the (100) MgLaZn2In surface (#119) (8.8 Å thick) was studied in MS0 (remark: doubtful: it includes the strain energy of another functional's geometry), where its surface energy γ equals 1.1 J m⁻². the (100) MgZn2WN4 surface (#121) (4.7 Å thick) was studied in r2SCAN+rVV10+SOC (remark: doubtful: it includes the strain energy of another functional's geometry), where its surface energy γ equals 2.4 J m⁻². the (111) Zr2Ir6B surface (#225) (9.3 Å thick) was studied in DFT-PBEsol, where its surface energy γ equals 2.7 J m⁻². the (11-20) Ti2InS surface (#160) (10.0 Å thick) was studied in DFT (r2SCAN) (remark: doubtful: it includes the strain energy of another functional's geometry), where its surface energy γ equals 1.3 J m⁻². the (100) UPTe surface (#139) (4.0 Å thick) was studied in hybrid DFT (HSE06) (remark: doubtful: it includes the strain energy of another functional's geometry), where its surface energy γ equals 0.5 J m⁻². Within DFT-PBEsol, the (101) FrCdP surface (#129) (8.0 Å thick) is found to have a surface energy γ of 0.4 J m⁻². the (010) Ir5RhAl6 surface (#65) (12.7 Å thick) was studied in SevenNet-0 (machine-learned potential), where its surface energy γ equals 1.7 J m⁻². Within PET-OMat-S (machine-learned potential), the (110) surface of Co3Ga2 (P4/mmm) (4.0 Å film) is found to have a surface energy γ of 1.5 J m⁻².